According to MACE-MPA-0+D3(BJ) (machine-learned potential), β-gallium monosulfide ((0001) biaxial strain, ε = +2%) has a min. optical phonon freq. at Γ (imag. as negative) of 24.80 cm-1. At the r2SCAN meta-GGA level, ordered In0.2Ga0.6Al0.2P (R3m) ((0001) biaxial strain, ε = +1.5%) shows a min. optical phonon freq. at Γ (imag. as negative) of 50.40 cm-1, a one-third of the trace of the high-frequency dielectric tensor of 9.127 and a directionally averaged long-wavelength refractive index of 3.021.